Computed values

| crystal | system | theory | isotropic part of the nitrogen-14 hyperfine tensor [MHz] | dipolar hyperfine coupling T of ¹⁴N (A∥ = A_iso + 2T) [MHz] | ¹⁴N NQCC [MHz] | N↑ − N↓ in the atom's Voronoi cell [electrons] |
|---|---|---|---|---|---|---|
| AlN (aluminum nitride) | (Ge_Al–V_N) defect complex, charge +1, spin 1/2, about Cs symmetry, nucleus: N with 3 Al at 1.89 to 1.91 Å and 1 Ge at 1.93 Å, 1.93 Å from the atom with the most spin | PBEsol on HSE06 geometries | 18.5 | 2.88 | 1.58 | 0.060 |